DFT results

With r2SCAN+rVV10, we obtain for amorphous Ge38Sn5Se57 (remark: a learned potential made the glass) a harmonic cV at 500 K of 0.312 J/g·K and a harmonic cV at 600 K of 0.314 J/g·K.
Calculations on amorphous As24Sb21Ge9Se46 with r2SCAN+rVV10 (remark: a learned potential made the glass) yield a harmonic cV at 500 K of 0.284 J/g·K and a harmonic cV at 600 K of 0.285 J/g·K.
With r2SCAN+rVV10, we obtain for amorphous Al0.61Mg0.31Si0.08O1.385 (remark: a learned potential made the glass) a harmonic cV at 100 K of 0.246 J/g·K, a harmonic cV at 150 K of 0.427 J/g·K, a harmonic cV at 200 K of 0.584 J/g·K, a harmonic cV at 250 K of 0.711 J/g·K, a harmonic cV at 300 K of 0.811 J/g·K and a harmonic cV at 400 K of 0.948 J/g·K.
Calculations on amorphous C-H-Si (32 at.% H and 9 at.% Si, balance C, ρ = 2.151 g/cm³) with r2SCAN+rVV10 (remark: a learned potential made the glass) yield a harmonic cV at 100 K of 0.197 J/g·K, a harmonic cV at 150 K of 0.368 J/g·K, a harmonic cV at 200 K of 0.543 J/g·K, a harmonic cV at 250 K of 0.715 J/g·K, a harmonic cV at 300 K of 0.881 J/g·K and a harmonic cV at 400 K of 1.17 J/g·K.
Calculations on amorphous Hf74Ta18Ge8 oxide with r2SCAN+rVV10 (remark: a learned potential made the glass) yield a harmonic cV at 100 K of 0.121 J/g·K, a harmonic cV at 150 K of 0.178 J/g·K, a harmonic cV at 200 K of 0.223 J/g·K, a harmonic cV at 250 K of 0.257 J/g·K, a harmonic cV at 300 K of 0.283 J/g·K and a harmonic cV at 400 K of 0.316 J/g·K.
Calculations on amorphous Ni0.66Si0.27P0.07 with r²SCAN (remark: a learned potential made the glass; some cells are partly ordered) yield a harmonic cV at 100 K of 0.243 J/g·K, a harmonic cV at 150 K of 0.343 J/g·K, a harmonic cV at 200 K of 0.401 J/g·K, a harmonic cV at 250 K of 0.435 J/g·K, a harmonic cV at 300 K of 0.456 J/g·K and a harmonic cV at 400 K of 0.480 J/g·K.
With r²SCAN, we obtain for amorphous Fe0.86P0.14 (remark: a learned potential made the glass; some cells are partly ordered) a harmonic cV at 100 K of 0.250 J/g·K, a harmonic cV at 150 K of 0.341 J/g·K, a harmonic cV at 200 K of 0.389 J/g·K, a harmonic cV at 250 K of 0.417 J/g·K, a harmonic cV at 300 K of 0.433 J/g·K and a harmonic cV at 400 K of 0.451 J/g·K.
Calculations on amorphous In0.18As0.22Se0.6 with r2SCAN+rVV10 (remark: a learned potential made the glass) yield a harmonic cV at 500 K of 0.290 J/g·K and a harmonic cV at 600 K of 0.292 J/g·K.
With r²SCAN, we obtain for amorphous Fe68B27Al5 (remark: a learned potential made the glass) a harmonic cV at 500 K of 0.549 J/g·K and a harmonic cV at 600 K of 0.561 J/g·K.
With r²SCAN, we obtain for amorphous Ni69Co25P6 (remark: a learned potential made the glass; some cells are partly ordered) a harmonic cV at 500 K of 0.424 J/g·K and a harmonic cV at 600 K of 0.428 J/g·K.
Calculations on amorphous Cu0.3As0.1Te0.54Se0.06 with r2SCAN+rVV10 (remark: a learned potential made the glass) yield a harmonic cV at 500 K of 0.246 J/g·K and a harmonic cV at 600 K of 0.247 J/g·K.
Calculations on amorphous Zn56Si30Sn14 oxide with r2SCAN+rVV10 (remark: a learned potential made the glass) yield a harmonic cV at 500 K of 0.621 J/g·K and a harmonic cV at 600 K of 0.647 J/g·K.
With r2SCAN+rVV10, we obtain for amorphous Hf0.58La0.28Si0.08Ba0.06O1.8 (remark: a learned potential made the glass) a harmonic cV at 100 K of 0.137 J/g·K, a harmonic cV at 150 K of 0.196 J/g·K, a harmonic cV at 200 K of 0.241 J/g·K, a harmonic cV at 250 K of 0.274 J/g·K, a harmonic cV at 300 K of 0.298 J/g·K and a harmonic cV at 400 K of 0.328 J/g·K.
With r2SCAN+rVV10, we obtain for amorphous Si-H-C-N (29 at.% H, 21 at.% C and 12 at.% N, balance Si, ρ = 2.510 g/cm³) (remark: a learned potential made the glass) a harmonic cV at 500 K of 1.16 J/g·K and a harmonic cV at 600 K of 1.25 J/g·K.
Calculations on amorphous Ta0.51Si0.34Hf0.15O2.255 with r2SCAN+rVV10 (remark: a learned potential made the glass) yield a harmonic cV at 100 K of 0.145 J/g·K, a harmonic cV at 150 K of 0.213 J/g·K, a harmonic cV at 200 K of 0.266 J/g·K, a harmonic cV at 250 K of 0.309 J/g·K, a harmonic cV at 300 K of 0.342 J/g·K and a harmonic cV at 400 K of 0.389 J/g·K.
With r2SCAN+rVV10, we obtain for amorphous B61Si23Y16 oxide (remark: a learned potential made the glass) a harmonic cV at 100 K of 0.268 J/g·K, a harmonic cV at 150 K of 0.402 J/g·K, a harmonic cV at 200 K of 0.517 J/g·K, a harmonic cV at 250 K of 0.615 J/g·K, a harmonic cV at 300 K of 0.699 J/g·K and a harmonic cV at 400 K of 0.832 J/g·K.
With r2SCAN+rVV10, we obtain for amorphous Ge30Te26S24Se20 (remark: a learned potential made the glass) a harmonic cV at 100 K of 0.207 J/g·K, a harmonic cV at 150 K of 0.251 J/g·K, a harmonic cV at 200 K of 0.274 J/g·K, a harmonic cV at 250 K of 0.288 J/g·K, a harmonic cV at 300 K of 0.296 J/g·K and a harmonic cV at 400 K of 0.305 J/g·K.
Calculations on amorphous Y0.59Si0.41O1.705 with r2SCAN+rVV10 (remark: a learned potential made the glass) yield a harmonic cV at 100 K of 0.213 J/g·K, a harmonic cV at 150 K of 0.323 J/g·K, a harmonic cV at 200 K of 0.407 J/g·K, a harmonic cV at 250 K of 0.471 J/g·K, a harmonic cV at 300 K of 0.521 J/g·K and a harmonic cV at 400 K of 0.589 J/g·K.
With r2SCAN+rVV10, we obtain for amorphous Ga0.3Ge0.39Se0.31 (remark: a learned potential made the glass) a harmonic cV at 100 K of 0.222 J/g·K, a harmonic cV at 150 K of 0.273 J/g·K, a harmonic cV at 200 K of 0.298 J/g·K, a harmonic cV at 250 K of 0.312 J/g·K, a harmonic cV at 300 K of 0.319 J/g·K and a harmonic cV at 400 K of 0.327 J/g·K.
With r²SCAN, we obtain for amorphous W71Ni29 (remark: a learned potential made the glass; some cells are partly ordered) a harmonic cV at 100 K of 0.113 J/g·K, a harmonic cV at 150 K of 0.139 J/g·K, a harmonic cV at 200 K of 0.151 J/g·K, a harmonic cV at 250 K of 0.157 J/g·K, a harmonic cV at 300 K of 0.160 J/g·K and a harmonic cV at 400 K of 0.164 J/g·K.
Calculations on amorphous As0.5Te0.16Se0.34 with r2SCAN+rVV10 (remark: a learned potential made the glass) yield a harmonic cV at 500 K of 0.289 J/g·K and a harmonic cV at 600 K of 0.291 J/g·K.
With r2SCAN+rVV10, we obtain for amorphous In51Ge29W20 oxide (remark: a learned potential made the glass) a harmonic cV at 100 K of 0.167 J/g·K, a harmonic cV at 150 K of 0.240 J/g·K, a harmonic cV at 200 K of 0.296 J/g·K, a harmonic cV at 250 K of 0.338 J/g·K, a harmonic cV at 300 K of 0.370 J/g·K and a harmonic cV at 400 K of 0.413 J/g·K.
Calculations on amorphous Si–O (33.3 at.% Si and 66.7 at.% O) with r2SCAN+rVV10 (remark: a learned potential made the glass) yield a harmonic cV at 500 K of 0.968 J/g·K and a harmonic cV at 600 K of 1.03 J/g·K.
With r2SCAN+rVV10, we obtain for amorphous Ge0.4As0.25S0.35 (remark: a learned potential made the glass) a harmonic cV at 100 K of 0.248 J/g·K, a harmonic cV at 150 K of 0.317 J/g·K, a harmonic cV at 200 K of 0.354 J/g·K, a harmonic cV at 250 K of 0.376 J/g·K, a harmonic cV at 300 K of 0.389 J/g·K and a harmonic cV at 400 K of 0.403 J/g·K.
Calculations on amorphous Ga0.5In0.27Sn0.23O1.61 with r2SCAN+rVV10 (remark: a learned potential made the glass) yield a harmonic cV at 500 K of 0.490 J/g·K and a harmonic cV at 600 K of 0.506 J/g·K.
With r2SCAN+rVV10, we obtain for amorphous Hf0.57Ti0.23La0.2O1.9 (remark: a learned potential made the glass) a harmonic cV at 100 K of 0.137 J/g·K, a harmonic cV at 150 K of 0.205 J/g·K, a harmonic cV at 200 K of 0.257 J/g·K, a harmonic cV at 250 K of 0.295 J/g·K, a harmonic cV at 300 K of 0.324 J/g·K and a harmonic cV at 400 K of 0.359 J/g·K.
With r2SCAN+rVV10, we obtain for amorphous Si89Al11 oxynitride with 85% N (remark: a learned potential made the glass) a harmonic cV at 100 K of 0.168 J/g·K, a harmonic cV at 150 K of 0.320 J/g·K, a harmonic cV at 200 K of 0.463 J/g·K, a harmonic cV at 250 K of 0.589 J/g·K, a harmonic cV at 300 K of 0.695 J/g·K and a harmonic cV at 400 K of 0.855 J/g·K.
With r2SCAN+rVV10, we obtain for amorphous Hf0.73Ti0.27O2 (remark: a learned potential made the glass) a harmonic cV at 100 K of 0.128 J/g·K, a harmonic cV at 150 K of 0.195 J/g·K, a harmonic cV at 200 K of 0.249 J/g·K, a harmonic cV at 250 K of 0.289 J/g·K, a harmonic cV at 300 K of 0.319 J/g·K and a harmonic cV at 400 K of 0.358 J/g·K.
With r2SCAN+rVV10, we obtain for amorphous Si0.37Te0.63 (remark: a learned potential made the glass) a harmonic cV at 500 K of 0.266 J/g·K and a harmonic cV at 600 K of 0.268 J/g·K.
Calculations on amorphous Si0.5Ti0.25La0.16Sr0.09O1.83 with r2SCAN+rVV10 (remark: a learned potential made the glass) yield a harmonic cV at 500 K of 0.693 J/g·K and a harmonic cV at 600 K of 0.727 J/g·K.
With r2SCAN+rVV10, we obtain for amorphous Ti0.83Ta0.17O2.085 (remark: a learned potential made the glass) a harmonic cV at 100 K of 0.196 J/g·K, a harmonic cV at 150 K of 0.316 J/g·K, a harmonic cV at 200 K of 0.412 J/g·K, a harmonic cV at 250 K of 0.485 J/g·K, a harmonic cV at 300 K of 0.539 J/g·K and a harmonic cV at 400 K of 0.609 J/g·K.
Calculations on amorphous Ge0.13Sb0.54Te0.33 with r2SCAN+rVV10 (remark: a learned potential made the glass) yield a harmonic cV at 500 K of 0.211 J/g·K and a harmonic cV at 600 K of 0.211 J/g·K.